formula & symmetry & case & method & average volume per atom [A^3/atom] \\
\hline
MoxV1−xSi2 (x = 0.238) & P6222 & random substitutional alloy & r²SCAN & 12.7 \\